CF₄ adsorbed on the clean α-Al₂O₃(0001) surface, adsorbed without dissociation, 0.73/nm² | ωB97M-V//r2SCAN+rVV10 (remark: not checked against measurements) | ΔE_ads (negative means binding) -0.42 eV